First-principles data

low-density amorphous InGaZnO₄ (5.24 g/cm³), O atom (bonded to 2 In and 2 Zn; 3.37 Å from the defect) at an O vacancy holding two H (charge +2; as one H on metal and a hydroxyl; the missing O was bonded to 1 In, 1 Ga and 1 Zn; nearest metals Ga at 1.6 Å, Zn at 2.0 Å, Zn at 3.0 Å, In at 3.0 Å and In at 3.6 Å); DFT-r2SCAN (remark: such values missed their lab check; a learned potential made the glass); quadrupole coupling C_Q of ¹⁷O: -3.15 MHz; field-gradient asymmetry η: 0.78